Crystal  System  Theory  Remark  ω_harm [1/cm]
amorphous SiO₂ surface with 4.1 OH groups per nm²  band of the Si-O stretch of OH bonded to Si (the lower in wavenumber of 2 such; one mode per cell) at the reacting site before the step O-H* + O-Si(nPr)Cl2* → (O)2Si(nPr)Cl* + HCl (earlier: Si(nPr)Cl3 binds at O-H and loses Cl as HCl), 1.5 nm² cell  PBEsol  such values missed their lab check in r2SCAN+rVV10; one small patch, and a learned potential made the glass  907